formula  space group  method  remark  result
orthorhombic Mg2Pd5Cd  Pbam, no. 55  r2SCAN  -  elongation of the equilibrium shape 1.01; flatness of the equilibrium shape 1.01; share of the equilibrium shape on its main form of face 30 %; mean surface energy of the equilibrium shape 1.354 J/m²; formation energy of a 5 nm particle -0.383 eV per atom; sphericity of the equilibrium shape 0.94
HfTaC  Pnma  r2SCAN  -  elongation of the equilibrium shape 1.05; flatness of the equilibrium shape 1.06; share of the equilibrium shape on its main form of face 34 %; mean surface energy of the equilibrium shape 2.66 J/m²; formation energy of a 5 nm particle -0.367 eV per atom; sphericity of the equilibrium shape 0.95
orthorhombic Sr3LaAl3TaO12  Amm2, no. 38  r2SCAN  with most of the surface rearranged  elongation of the equilibrium shape 1.07; flatness of the equilibrium shape 1.11; share of the equilibrium shape on its main form of face 35 %; mean surface energy of the equilibrium shape 1.30 J/m²; formation energy of a 5 nm particle -3.155 eV per atom; sphericity of the equilibrium shape 0.94
tetragonal TmCo2Si2  I4/mmm, no. 139  r2SCAN  -  elongation of the equilibrium shape 1; flatness of the equilibrium shape 1.271; share of the equilibrium shape on its main form of face 33 %; mean surface energy of the equilibrium shape 2.15 J/m²; formation energy of a 5 nm particle -0.542 eV per atom; sphericity of the equilibrium shape 0.95
tetragonal CeCuAsN  P4/nmm, no. 129  r2SCAN  -  elongation of the equilibrium shape 1; flatness of the equilibrium shape 1.21; mean surface energy of the equilibrium shape 0.86 J/m²; formation energy of a 5 nm particle -0.907 eV per atom; sphericity of the equilibrium shape 0.91; share of the equilibrium shape on {001} 0.0 %
tetragonal Mn5GeB2  I4/mcm, no. 140  r2SCAN  -  elongation of the equilibrium shape 1; flatness of the equilibrium shape 1.16; share of the equilibrium shape on its main form of face 34 %; mean surface energy of the equilibrium shape 1.91 J/m²; formation energy of a 5 nm particle -0.100 eV per atom; sphericity of the equilibrium shape 0.97
orthorhombic Ti4N  Cmmm, no. 65  r2SCAN  -  elongation of the equilibrium shape 1.06; flatness of the equilibrium shape 1.004; share of the equilibrium shape on its main form of face 27 %; mean surface energy of the equilibrium shape 2.23 J/m²; formation energy of a 5 nm particle -0.586 eV per atom; sphericity of the equilibrium shape 0.95
rock-salt HfN  -  r2SCAN  -  elongation of the equilibrium shape 1; flatness of the equilibrium shape 1; share of the equilibrium shape on its main form of face 71 %; mean surface energy of the equilibrium shape 1.793 J/m²; formation energy of a 5 nm particle -1.736 eV per atom; sphericity of the equilibrium shape 0.87
hexagonal Eu3In  P63/mmc, no. 194  r2SCAN+rVV10  -  elongation of the equilibrium shape 1.07; flatness of the equilibrium shape 1; mean surface energy of the equilibrium shape 0.766 J/m²; formation energy of a 5 nm particle -0.174 eV per atom; sphericity of the equilibrium shape 0.98
kotulskite (PdTe)  P63/mmc  r2SCAN  with most of the surface rearranged  elongation of the equilibrium shape 1.17; flatness of the equilibrium shape 1; mean surface energy of the equilibrium shape 0.43 J/m²; formation energy of a 5 nm particle -0.276 eV per atom; sphericity of the equilibrium shape 0.92
hexagonal VB2  -  r2SCAN  -  elongation of the equilibrium shape 1; flatness of the equilibrium shape 1.11; mean surface energy of the equilibrium shape 2.15 J/m²; formation energy of a 5 nm particle -0.632 eV per atom; sphericity of the equilibrium shape 0.88
LaPtAl4  Cmcm  r2SCAN+rVV10  -  elongation of the equilibrium shape 1.01; flatness of the equilibrium shape 1.03; share of the equilibrium shape on its main form of face 19 %; mean surface energy of the equilibrium shape 1.486 J/m²; formation energy of a 5 nm particle -0.557 eV per atom; sphericity of the equilibrium shape 0.97
monoclinic CoRh2Se4  C2/m, no. 12  r2SCAN  -  elongation of the equilibrium shape 1.19; flatness of the equilibrium shape 1.23; share of the equilibrium shape on its main form of face 47 %; mean surface energy of the equilibrium shape 0.609 J/m²; formation energy of a 5 nm particle -0.341 eV per atom; sphericity of the equilibrium shape 0.86
hexagonal Tb10Si3Sb3  P-62m, no. 189  r2SCAN+rVV10  -  elongation of the equilibrium shape 1; flatness of the equilibrium shape 1.16; share of the equilibrium shape on its main form of face 34 %; mean surface energy of the equilibrium shape 1.30 J/m²; formation energy of a 5 nm particle -0.686 eV per atom; sphericity of the equilibrium shape 0.96
monoclinic Sc2Ti3Si4  P21/c, no. 14  r2SCAN  -  elongation of the equilibrium shape 1.02; flatness of the equilibrium shape 1.08; share of the equilibrium shape on its main form of face 18 %; mean surface energy of the equilibrium shape 1.94 J/m²; formation energy of a 5 nm particle -0.622 eV per atom; sphericity of the equilibrium shape 0.96
tetragonal Ac5SiSe4  I4/m, no. 87  r2SCAN+rVV10  -  elongation of the equilibrium shape 1; flatness of the equilibrium shape 1.003; mean surface energy of the equilibrium shape 0.76 J/m²; formation energy of a 5 nm particle -1.732 eV per atom; sphericity of the equilibrium shape 0.85
rhombohedral La2Mg7  R-3m, no. 166  r2SCAN+rVV10  -  elongation of the equilibrium shape 1; flatness of the equilibrium shape 1.04; share of the equilibrium shape on its main form of face 33 %; mean surface energy of the equilibrium shape 0.937 J/m²; formation energy of a 5 nm particle 0.100 eV per atom; sphericity of the equilibrium shape 0.97
orthorhombic Zr3BN  Cmcm, no. 63  r2SCAN  -  elongation of the equilibrium shape 1.06; flatness of the equilibrium shape 1.063; share of the equilibrium shape on its main form of face 28 %; mean surface energy of the equilibrium shape 2.03 J/m²; formation energy of a 5 nm particle -0.828 eV per atom; sphericity of the equilibrium shape 0.93
hexagonal Sr2Au6Si3  P-62m, no. 189  r2SCAN  with most of the surface rearranged  elongation of the equilibrium shape 1.13; flatness of the equilibrium shape 1; share of the equilibrium shape on its main form of face 55 %; mean surface energy of the equilibrium shape 0.84 J/m²; formation energy of a 5 nm particle -0.381 eV per atom; sphericity of the equilibrium shape 0.95
triclinic Al23B50  P-1, no. 2  r2SCAN  -  elongation of the equilibrium shape 1.05; flatness of the equilibrium shape 1.43; share of the equilibrium shape on its main form of face 13 %; mean surface energy of the equilibrium shape 1.937 J/m²; formation energy of a 5 nm particle 0.069 eV per atom; sphericity of the equilibrium shape 0.92
half-Heusler GdNiBi  -  r2SCAN  -  elongation of the equilibrium shape 1; flatness of the equilibrium shape 1; share of the equilibrium shape on its main form of face 59 %; mean surface energy of the equilibrium shape 1.163 J/m²; formation energy of a 5 nm particle -0.512 eV per atom; sphericity of the equilibrium shape 0.94
hexagonal LaMg3Ag2  P6/mmm, no. 191  r2SCAN+rVV10  -  elongation of the equilibrium shape 1.02; flatness of the equilibrium shape 1; share of the equilibrium shape on its main form of face 25 %; mean surface energy of the equilibrium shape 1.074 J/m²; formation energy of a 5 nm particle -0.023 eV per atom; sphericity of the equilibrium shape 0.97
tetragonal MgC2  P42/mnm, no. 136  r2SCAN  -  elongation of the equilibrium shape 1; flatness of the equilibrium shape 1.78; share of the equilibrium shape on its main form of face 47 %; mean surface energy of the equilibrium shape 0.61 J/m²; formation energy of a 5 nm particle 0.381 eV per atom; sphericity of the equilibrium shape 0.82
trigonal ScIr2O6  P-31m, no. 162  r2SCAN  -  elongation of the equilibrium shape 1; flatness of the equilibrium shape 1.7; mean surface energy of the equilibrium shape 1.24 J/m²; formation energy of a 5 nm particle -1.479 eV per atom; sphericity of the equilibrium shape 0.91; share of the equilibrium shape on {0001} 19.9 %